Calculated properties

## Cr(BF4)F in C2/c
r2SCAN+U results
remark: the magnetic order is undecided
maximum on-site magnetic moment: 3.10 μB
volume magnetization μ0M: 0.49 T
energy of the lowest non-ferromagnetic order relative to the ferromagnetic state: 0.0 meV per magnetic atom

## Sr2CaF6 in P-3m1, No. 164
r2SCAN+rVV10 results
formation energy: -4.27 eV per atom

## C2N2 in Pa-3, (001) surface, atoms: as cut, against: Si
r2SCAN+rVV10 results
ionization potential (semilocal DFT): 9.49 eV
electron affinity at the semilocal level: 4.23 eV

## Cu2Al2Se3S in C2
r2SCAN+rVV10 results
rigidity modulus: 33 GPa
modulus of elasticity: 86 GPa

## BiSbTe2S in R3m
r2SCAN+rVV10 results
bulk modulus: 31 GPa

## ZrSnTe4 in Cmc21, No. 36
vdW-DF3-opt2 results
formation energy: -0.54 eV per atom

## GaN, start: r²SCAN, carriers: holes
G₀W₀@r2SCAN, with spin-orbit coupling where it matters, averaged at 300 K, over all directions results
G₀W₀ mean hole effective mass mh*: 1.49 m_0
measured: hole mass 0.6 m_e (hexagonal, 298 K)

## NaY(SO4)2 (10-1) surface in C2/m, No. 12
r2SCAN+rVV10 results
remark: about 1.5 eV less on a face of like energy
electron affinity at the semilocal level: 2.21 eV
ionization potential (semilocal DFT): 7.97 eV

## HoCo2Si2 (001) surface in I4/mmm, No. 139
RPBE results
chlorine adsorption energy calculated with the RPBE functional: -2.239 eV

## Hf2Cu2Ga3 in I4/mmm, No. 139
r²SCAN results
mean atomic volume: 15.6 Å³ per atom

## LaAuTe2 in Pbcm, No. 57
r2SCAN+rVV10 results
mass density: 8.41 g/cm³
energy relative to the most stable decomposition products: 25 meV/atom
atomisation energy per atom: 4.47 eV per atom

## KAg3Te2 in C2/m, No. 12, neutral silver monovacancy (V_{Ag})
r2SCAN+rVV10 results
change in net spin moment caused by a single vacancy: 0.00 μB

## PtAg5 in P-3m1
r²SCAN results
mass density: 12.12 g/cm³
energy relative to the most stable decomposition products: 8 meV/atom
atomisation energy per atom: 3.36 eV per atom
total DOS at the Fermi energy: 0.30 per eV per atom

## GeSe2 (111) surface in Fdd2, No. 43
r²SCAN results
remark: perhaps lowered by a distortion
γ_surf: 0.19 J/m^2

## Cr47SnC48 in P-62m, No. 189
r²SCAN results
mean atomic volume: 8.3 Å³ per atom

## ScIn3Se6 in R3, No. 146
r²SCAN results
mean atomic volume: 25.5 Å³ per atom

## Mg2SnSe4 in I-4
HSE results
theoretical Eg (direct): 2.34 eV
bandgap calculated with spin–orbit coupling (SOC): 2.21 eV

## KSrVO4 (010) surface in Pnma, No. 62
r²SCAN results
γ_surf: 0.70 J/m^2

## SrCaTiNbO6 in F-43m
r2SCAN+rVV10 results
rigidity modulus: 101 GPa
modulus of elasticity: 256 GPa

## SnGeSe2 in R3m, No. 160
r2SCAN+rVV10 results
bulk modulus: 38 GPa

## Hf4TiC5 in I4/m, neutral C vacancy, C-rich
r²SCAN results
defect formation enthalpy ΔHf: 0.82 eV

## ScZr5N4 in C2/m
GGA-PBEsol results
mean atomic volume: 14.1 Å³ per atom

## CaDy2Te4 (111) surface in P2/m, No. 10
HSE06, as a correction to r2SCAN results
remark: 4f levels left out
depth of the HSE06 conduction band minimum below the vacuum level: 3.95 eV
ionization energy of the lowest-energy surface (HSE06): 5.17 eV

## W2Mo3Si3 in Ibam
r²SCAN results
elongation of the crystal's equilibrium form: 1.05
flatness of the minimum-surface-energy crystal shape: 1.04
relative area of the most exposed facet family in the Wulff construction: 15 %
Wulff-averaged surface energy: 2.50 J/m^2
formation energy at a particle size of 5 nm: -0.031 eV per atom
degree of sphericity of the equilibrium crystal habit: 0.97

## RaNiO3 (10-10) surface in P63/mmc, No. 194
r2SCAN+U results
H2O adsorption energy (ΔE_ads) at a cationic metal or metalloid center: -0.97 eV
NH3 adsorption energy (ΔE_ads) at a cationic metal or metalloid center: -0.60 eV
H2O adsorption energy minus NH3 adsorption energy on a metal/metalloid cation: -0.38 eV

## alpha-GeS, scheme: MBD-FI, parts: layers
HSE06+TS results
E_exf (HSE06+TS): 32.4 meV Å⁻²

## TiV2O4 (100) surface in Fd-3m, No. 227
r2SCAN+U results
remark: with the H2O split
H2O adsorption energy (ΔE_ads) at a cationic metal or metalloid center: -1.60 eV
CO adsorption energy minus H2O adsorption energy on a metal/metalloid cation: 0.29 eV

## Cd16Be7SnO24 in Pm, No. 6, without spin polarization
r2SCANh results
formation energy: -1.65 eV per atom

## Ga2Se3 (11-23) surface in R-3m, No. 166
r2SCAN+D4 results
remark: perhaps lowered by a distortion
γ_surf: 0.20 J/m^2

## CdC2N4H8S2Br2 in Pnma
r2SCAN+rVV10 results
rigidity modulus: 8 GPa
modulus of elasticity: 21 GPa

## IO3 in P-1
r2SCAN+D4 results
barrier height for layer gliding: 6.18 meV Å⁻²
sliding barrier ΔE_slide (larger value if there are two inequivalent gaps): 6.18 meV Å⁻²

## SmInO3 in Pnma, No. 62
HSE results
remark: 4f moments left out
net magnetization: 0.00 μB/atom